{"compound": "Co3Ru3MoTi", "space_group": "P-4m2, tetragonal", "method": "GGA-PBEsol", "ΔHf [eV per atom]": -0.13}
{"compound": "SnHfSiGeO7", "space_group": "P1", "method": "r²SCAN+D3(BJ)-ATM", "calculated E_gap [eV]": 3.38}
{"compound": "InGa3Al2N6", "space_group": "P-4m2", "method": "B3LYP", "calculated E_gap [eV]": 3.12}
{"compound": "AlGa2N2As", "space_group": "P3m1, trigonal", "method": "SOGGA", "bulk modulus B [GPa]": 115}
{"compound": "SnSSe", "space_group": "I41md, tetragonal", "system": "under uniaxial strain of +1.5% in the [110] direction, other dimensions fixed", "method": "HSE", "calculated minimum direct band gap [eV]": 1.505}
{"compound": "InLiSe2", "space_group": "I-42d, tetragonal", "system": "lattice parameters set to LiGaSe2 values", "method": "r²SCAN", "calculated minimum direct band gap [eV]": 2.308, "observed": "unstrained InLiSe2 (Pna21): band gap = 2.86 eV"}
{"compound": "CuIr2Hf", "space_group": "I4/mmm, tetragonal", "system": "lattice parameters set to TaIr2Cu values", "method": "GGA-PBEsol", "phonon resistivity ρph perpendicular to c at T = 300 K [μΩ cm]": 17.43, "phonon-limited resistivity along the c axis at 300 K [μΩ cm]": 20.07, "electron-phonon coupling strength λ": 0.460, "electronic mean free path at T = 300 K [nm]": 6.466}
{"compound": "GeSi5", "space_group": "Imm2", "method": "GGA-PBEsol", "bulk modulus B [GPa]": 90}
{"compound": "LuCaNaF6", "space_group": "P3, trigonal", "method": "r²SCAN", "ΔHf [eV per atom]": -4.06}
{"compound": "Ag2La", "space_group": "I4/mmm, tetragonal", "method": "PET-OMAD-S (machine-learned potential)", "remark": "without LO-TO splitting", "highest-frequency Γ mode without LO–TO splitting [cm^-1]": 131}
{"compound": "Ga6N5P", "space_group": "P31m, trigonal", "method": "GGA-PBEsol", "lowest zone-center optical phonon frequency (negative if imaginary) [cm^-1]": 121.0, "ε∞ (isotropic average)": 7.042, "orientation-averaged phonon thermal conductivity at 300 K [W/(m·K)]": 74.22, "basal-plane (⊥ c) lattice thermal conductivity at T = 300 K [W/(m·K)]": 70.75, "c-axis lattice thermal conductivity at 300 K [W/(m·K)]": 81.16, "average κL at 300 K (isotopically pure) [W/(m·K)]": 80.26}
{"compound": "AuK3CsCl3", "space_group": "Pm-3m, cubic", "method": "GGA-PBEsol", "mean atomic volume [Å^3/atom]": 35.3}
{"compound": "AlHf2", "space_group": "I4/mcm, tetragonal", "method": "HSE", "DOS within ~0.2 eV of EF [states/eV per atom]": 0.663}
{"compound": "PtLiCsF6", "space_group": "P312, trigonal", "method": "GGA-PBEsol", "mean atomic volume [Å^3/atom]": 17.8}
{"compound": "NbYO4", "space_group": "I41/amd, tetragonal", "system": "+4.5% shear, axes [100] and [001]", "method": "r²SCAN", "average nearest-neighbor distance ⟨dNN⟩ [Å]": 1.910, "min. O–1NN distance [Å]": 1.826, "first-shell O bond distance (max.) [Å]": 1.859}
{"compound": "MgCd2O3", "space_group": "Cc", "method": "HSE12", "calculated E_gap [eV]": 2.43}